[PET-OMAD-S (machine-learned potential)] TiMoGe2Si2 (space group C2): bulk modulus = 153 GPa
[PET-OMat-S (machine-learned potential)] Zr5TiN6 (space group Pmmm): bulk modulus = 238 GPa
[DFT-PBEsol] ThPt2Ge2 (space group P4/nmm): bulk modulus = 165 GPa
[SevenNet-0 (machine-learned potential)] Hf3Zr2N5 (space group R-3m): bulk modulus = 271 GPa
[PET-OMat-S (machine-learned potential)] NbCd3 (space group Pm-3m): bulk modulus = 107 GPa
[DFT-PBEsol] β-HgS: bulk modulus = 60 GPa [measured: HgS (α (cinnabar), P3121): bulk modulus 19.4 GPa (298 K)]
[PET-OMat-S (machine-learned potential)] TaZr3N4 (space group R-3m): bulk modulus = 258 GPa
[SevenNet-l3i5 (machine-learned potential)] InGa2SbAs2 (space group P3m1): bulk modulus = 44 GPa